Computed values

(110) Y<sub>5</sub>RhAu<sub>4</sub> surface (No. 123), slab thickness = 10.0 Å by hybrid DFT (HSE06) -> work function 3.35 eV
(100) TaW<sub>3</sub>Mo<sub>4</sub> surface (No. 71), slab thickness = 7.9 Å by hybrid DFT (HSE06) -> work function 4.12 eV
Y<sub>4</sub>AgAl<sub>3</sub>, (110) slab, approximately 10 Å thick by DFT (r2SCAN) -> work function 3.26 eV
Ti<sub>3</sub>Ni, (001) slab, approximately 8 Å thick by v2-sregTM -> work function 4.13 eV
(100) SrPdIn<sub>4</sub> surface (No. 11), slab thickness = 8.8 Å by OFR2 -> work function 3.29 eV
(010) Fe<sub>4</sub>Co surface (No. 69), slab thickness = 4.0 Å by DFT (r2SCAN) -> work function 4.82 eV
(110) YScIrNi surface (No. 216), slab thickness = 11.6 Å by hybrid DFT (HSE06) -> work function 3.51 eV
(110) TaB<sub>2</sub> surface (No. 141), slab thickness = 11.2 Å by hybrid DFT (HSE06) -> work function 4.17 eV; vs lab value: TaB2 (P6/mmm): work function 4.09 eV (298 K)
Ni2CuIn2 (P-3m1), (10-10) surface, 14.3 Å film by N12 -> work function 3.98 eV
(10-10) Sc<sub>2</sub>Pt<sub>3</sub>Sn surface (No. 164), slab thickness = 4.0 Å by r²SCAN+SOC -> work function 3.84 eV
OsO2Cl2, sheet by DFT-PBEsol -> work function 6.92 eV
FeIrB (Fdd2), (100) surface, 8.4 Å film by DFT-PBEsol -> work function 4.97 eV
Ta3Nb3Pt2 (R32), (10-10) surface, 6.3 Å film by DFT-PBEsol -> work function 4.12 eV
(100) Sc<sub>4</sub>Ge<sub>2</sub>O surface (No. 139), slab thickness = 10.3 Å by r²SCAN+rVV10 -> work function 3.35 eV
(110) ScHfRuCo surface (No. 216), slab thickness = 8.9 Å by DFT-PBEsol -> work function 4.26 eV
Ir4Al (I4/m), (101) surface, 9.7 Å film by DFT (r2SCAN) -> work function 4.89 eV
(001) LaFeAl<sub>4</sub> surface (No. 51), slab thickness = 13.8 Å by optPBE-vdW -> work function 3.23 eV
(001) V<sub>3</sub>Zn<sub>2</sub>N surface (No. 213), slab thickness = 9.7 Å by r²SCAN+rVV10 -> work function 4.14 eV
(100) BaIrCu surface (No. 12), slab thickness = 15.9 Å by DFT (r2SCAN) -> work function 2.46 eV
(110) Sc<sub>5</sub>RuPd<sub>4</sub> surface (No. 123), slab thickness = 6.9 Å by BEEF-vdW -> work function 3.94 eV
HfVS<sub>2</sub>Se<sub>2</sub>, In incorporated on the vanadium sublattice in a sheet, on 1 of 6 sublattice sites by DFT (r2SCAN) -> work function 6.04 eV
L12 TaCo3 (Pm-3m), (311) surface, 4.3 Å film by DFT (r2SCAN) (remark: doubtful) -> work function 4.36 eV
HfZrO (P3m1), (11-20) surface, 6.5 Å film by WC -> work function 2.48 eV
(110) Ti<sub>2</sub>CrRh surface (No. 123), slab thickness = 6.4 Å by r²SCAN+rVV10 -> work function 4.42 eV